{"compound": "TiBr2", "space_group": "P-3m1", "method": "LDA", "density of states N(E) averaged over approximately E_F ± 0.2 eV [states/eV per atom]": 0.744, "average electron speed at the Fermi level [10⁵ m/s]": 2.630, "largest atomic spin magnetic moment [Bohr magnetons]": 0.000}
{"compound": "Sc2CoNbO6", "space_group": "C2/m, No. 12", "method": "optB88-vdW", "largest atomic spin magnetic moment [Bohr magnetons]": 1.954}
{"compound": "TiTaSiGe", "space_group": "Cm, No. 8", "system": "+3.6% [001]/[010] shear strain", "method": "PBE", "density of states N(E) averaged over approximately E_F ± 0.2 eV [states/eV per atom]": 0.499, "average electron speed at the Fermi level [10⁵ m/s]": 4.352, "elastic strain energy [meV atom⁻¹]": 3.623, "τ [GPa]": 1.942}
{"compound": "cubic ZrO2", "space_group": "Fm-3m, No. 225", "system": "pressurized to 6 GPa", "method": "PBE", "remark": "without LO-TO splitting", "highest Γ-point phonon frequency [cm^-1]": 569, "expt.": "ZrO2 (monoclinic, P21/c) at ambient pressure: highest zone-centre phonon = 757 cm⁻¹ (highest Raman-active mode, Raman spectroscopy)"}
{"compound": "In3Ga2As2Sb3", "space_group": "Cm", "method": "SevenNet-l3i5 (machine-learned potential)", "lowest optical phonon frequency at Γ (imaginary shown as negative) [cm^-1]": 36.49}
{"compound": "CsMnCl3", "space_group": "R-3m", "system": "+1.5% uniaxial strain along [1-100]", "method": "PBEsol", "remark": "not the ground state", "net magnetization [μ_B/atom]": 1.00}
{"compound": "GaAlO3", "space_group": "R3, No. 146", "method": "PBE", "ΔE relative to the R32 configuration [meV atom⁻¹]": -0.154}
{"compound": "Nb3SnS8", "space_group": "Imm2, No. 44", "method": "r2SCAN+D3(BJ)-ATM", "volume [Å3/atom]": 20.7}
{"compound": "lonsdaleite (C)", "method": "non-SCC DFTB (tight binding)", "electron effective mass m* [m₀]": 0.49, "expt.": "C (diamond, Fd-3m): electron mass = 0.386 m_e (single crystal, conductivity, time-resolved cyclotron resonance)"}
{"compound": "GaS", "system": "sheet, on the lattice of GaSe", "method": "r2SCAN+D3(BJ)", "theoretical electronic band gap [eV]": 2.00}
{"compound": "NbW2RuO8", "space_group": "Cmmm, No. 65", "method": "PBE", "volume [Å3/atom]": 11.4}
{"compound": "Ta3VO10", "space_group": "Pm, No. 6", "method": "PBEsol", "lattice parameter along the a axis [angstrom]": 3.885, "cell parameter along the b axis [angstrom]": 3.783, "lattice parameter c [angstrom]": 12.69, "D_calc [g/cm³]": 6.712, "average nearest-neighbor distance [angstrom]": 1.847, "conventional unit-cell parameter β [°]": 90.14}
{"compound": "Pb7Sn", "space_group": "P3m1, No. 156", "method": "PET-OMat-S (machine-learned potential)", "E_f [eV atom⁻¹]": 0.26}
{"compound": "ordered PbS0.5Se0.5", "space_group": "P2/m, No. 10", "method": "PBEsol", "shortest Se–neighbor distance in the first coordination shell [angstrom]": 3.023, "maximum distance from Se to its first-shell neighbors [angstrom]": 3.052}
{"compound": "MgZnSSe", "space_group": "Pmm2", "system": "+2% uniaxial strain along [001], other dimensions held", "method": "r2SCANh", "theoretical electronic band gap [eV]": 3.04}
{"compound": "ordered HfSn0.5Ge0.5O4", "space_group": "C2/m, No. 12", "method": "r2SCAN", "theoretical smallest direct gap [eV]": 2.552}
{"compound": "CSi7", "space_group": "Pm, No. 6", "system": "-4.5% [100] uniaxial strain", "method": "PBEsol", "theoretical electronic band gap [eV]": 0.00}
{"compound": "CoNiGe", "space_group": "P3m1, No. 156", "system": "constrained to the PdNiGe lattice", "method": "r2SCAN", "density of states N(E) averaged over approximately E_F ± 0.2 eV [states/eV per atom]": 0.639, "spin polarization ratio near the Fermi energy [%]": -39.72, "largest atomic spin magnetic moment [Bohr magnetons]": 1.743}
{"compound": "CuAlTe2", "space_group": "I-42d, No. 122", "system": "+1.2% [110] uniaxial strain", "method": "SevenNet-l3i5 (machine-learned potential)", "remark": "without LO-TO splitting", "highest Γ-point phonon frequency [cm^-1]": 305}
{"compound": "NiAs-type FeTe", "method": "rev-vdW-DF2", "lattice parameter along the a axis [angstrom]": 4.069, "lattice parameter c [angstrom]": 5.032, "D_calc [g/cm³]": 8.442, "average nearest-neighbor distance [angstrom]": 2.591, "shortest Fe–X distance (X any atom) [angstrom]": 2.516, "expt.": "a = 3.8, c = 5.65 Å (NiAs type, composition may deviate from nominal); FeTe (P4/nmm): density = 6.8 g/cm³"}
{"compound": "rhombohedral BiFeO3", "space_group": "R3c, No. 161", "system": "pressurized to 3 GPa", "method": "PBE", "largest atomic spin magnetic moment [Bohr magnetons]": 3.678, "expt.": "BiFeO3 (perovskite, R3c) at ambient pressure: ordered moment = 3.7 μB (for Fe, neutron diffraction)"}
{"compound": "Co3NiSi4", "space_group": "R3, No. 146", "system": "under uniaxial strain of -4.5% in the [1-100] direction, other dimensions fixed", "method": "PBEsol", "remark": "doubtful", "elastic strain energy [meV atom⁻¹]": 30.34}
{"compound": "Hg2ZnSe2Te", "space_group": "Immm", "method": "PBEsol", "density of states N(E) averaged over approximately E_F ± 0.2 eV [states/eV per atom]": 0.462}
{"compound": "Fe4PtPdNi2", "space_group": "Pmm2", "system": "-1.5% biaxial strain in the (100) plane", "method": "PBEsol", "maximum distance from Ni to its first-shell neighbors [angstrom]": 2.597, "strain along the (100) plane normal [%]": 1.894}
{"compound": "LiScO2", "space_group": "P41212, No. 92", "method": "MACE-MPA-0+D3(BJ) (machine-learned potential)", "volume [Å3/atom]": 12.8}
{"compound": "CrTiCN", "space_group": "P4/mmm, No. 123", "method": "PBEsol", "lattice parameter along the a axis [angstrom]": 2.902, "lattice parameter c [angstrom]": 4.218, "D_calc [g/cm³]": 5.883, "average nearest-neighbor distance [angstrom]": 2.052}
{"compound": "Gd3Cu8Pb4", "space_group": "P63mc, No. 186", "method": "PBE+U", "largest atomic spin magnetic moment [Bohr magnetons]": 6.970}
{"compound": "ordered Hf0.5Zr0.5SSe", "system": "2D slab", "method": "PBE", "electron affinity (EA) [eV]": 5.17}
{"compound": "arsenopyrite-type CoSb2", "method": "r2SCAN", "density of states N(E) averaged over approximately E_F ± 0.4 eV [states/eV per atom]": 0.201}
{"compound": "Hf2TiMoSi4", "space_group": "Pmmm", "system": "at 8 GPa", "method": "LDA", "density of states N(E) averaged over approximately E_F ± 0.2 eV [states/eV per atom]": 0.620}
{"compound": "LuOF", "space_group": "R-3m, No. 166", "method": "PBEsol", "lowest optical phonon frequency at Γ (imaginary shown as negative) [cm^-1]": 98.09, "average high-frequency dielectric constant": 3.540, "long-wavelength index of refraction (isotropic average)": 1.881, "n_e − n_o": -0.059}
{"compound": "ordered ZnS0.5Se0.5", "space_group": "P3m1, No. 156", "system": "under uniaxial strain of +3% in the [11-20] direction, other dimensions fixed", "method": "HSE06@PBE", "theoretical smallest direct gap [eV]": 2.319}